| compound | case | theory | remark | log10 of the rate constant in cm³ molecule⁻¹ s⁻¹ (100 °C, high-pressure limit) | log10 of the rate constant in cm³ molecule⁻¹ s⁻¹ (200 °C, high-pressure limit) | log10 of the rate constant in cm³ molecule⁻¹ s⁻¹ (300 °C, high-pressure limit) | log10 of the rate constant in cm³ molecule⁻¹ s⁻¹ (400 °C, high-pressure limit) |
|---|---|---|---|---|---|---|---|
| gas-phase ligand exchange between Cu(acac)2 and Zn(C2H5)2 to give Cu(C2H5)(acac) and Zn(C2H5)(acac) | acac: acetylacetonate | transition-state theory with Eckart tunneling on ωB97M-V//ωB97X-D3(BJ) | not checked against measurements; overstated, as the saddle lies below the reactants | -13.2 | -13.9 | -14.2 | -14.5 |